tetragonal Zn4MgO5 [I-4m2, #119]; r2SCAN+rVV10; volume 11.7 Å³/atom
ZrReSi [P-62m], (10-10) surface; DFT (r2SCAN); work function 3.99 eV
orthorhombic RuCaO3(201) slab [Pnma, #62]; DFT (r2SCAN); work function 3.82 eV
Li4ZrTiN4 [P-3m1]; DFT (r2SCAN); formation energy -1.24 eV/atom
MgMoN2 [P63/mmc]; r2SCAN+rVV10; shear modulus 206 GPa; Young's modulus 493 GPa
Sr2ReN3 [C2/c], (100) surface; DFT (r2SCAN); surface energy 0.54 J/m2
trigonal TiKIO6 [P312, #149]; an optimally tuned hybrid (PBE-based); tuned share of exact exchange at short range 24.8 %; spread of the Wannier function that it's tuned on 1.50 Å²
orthorhombic In3SbTe2 [Immm, #71], neutral vacant Te site (Va_Te); r2SCAN+rVV10; change of the net moment by a vacancy 0.00 μB